First-principles data

1. HfZr2TiSi8 (Cm): GGA-PBEsol mean density of states in a window of roughly ±0.4 eV centred on EF 0.261 states/eV per atom
2. L12 NiPt3: GGA-PBEsol mean density of states in a window of roughly ±0.4 eV centred on EF 1.450 states/eV per atom, spin polarization P close to the Fermi level -28.67 %, maximum site-projected spin moment 0.687 Bohr magnetons
3. Ni2CuZn (Fm-3m): BLYP mean density of states in a window of roughly ±0.4 eV centred on EF 0.469 states/eV per atom
4. ordered Hf0.6Zr0.4C (R-3m): GGA-PBE mean density of states in a window of roughly ±0.4 eV centred on EF 0.155 states/eV per atom, G_Hill 176.2 GPa, VRH Young's modulus 422.2 GPa, C11 464.0 GPa, C12 112.4 GPa, C13 123.0 GPa
5. Ti4CN3 (Pm-3m), neutral Ti monovacancy (next to 6 N), supercell size: 32 atoms: GGA-PBEsol mean density of states in a window of roughly ±0.4 eV centred on EF 0.322 states/eV per atom
6. SnGe3 (P3m1), neutral Ge vacancy (next to 1 Ge and 3 Sn), 36-atom cell: r²SCAN mean density of states in a window of roughly ±0.4 eV centred on EF 0.179 states/eV per atom
7. C15 HfV2 (Fd-3m): WC mean density of states in a window of roughly ±0.4 eV centred on EF 2.069 states/eV per atom
8. SrAg2AlSb (I4mm): DFT-LDA mean density of states in a window of roughly ±0.4 eV centred on EF 0.289 states/eV per atom
9. NbWMo (P3m1), Ti-on-Nb substitution, 1 in every 9 substituted: r²SCAN mean density of states in a window of roughly ±0.4 eV centred on EF 0.522 states/eV per atom
10. ThCoPb (P-62m): AM05 mean density of states in a window of roughly ±0.4 eV centred on EF 0.563 states/eV per atom
11. rock-salt HfN, neutral interstitial N, supercell size: 32 atoms: optB88-vdW mean density of states in a window of roughly ±0.4 eV centred on EF 0.290 states/eV per atom
12. Ir2NbVO8 (Pmmm), N substituting for O (next to 1 Ir and 2 Nb), 1 in 16: GGA-PBEsol mean density of states in a window of roughly ±0.4 eV centred on EF 0.453 states/eV per atom, spin polarization P close to the Fermi level 25.33 %, net μ_spin per cell 1.398 Bohr magnetons, maximum site-projected spin moment 0.664 Bohr magnetons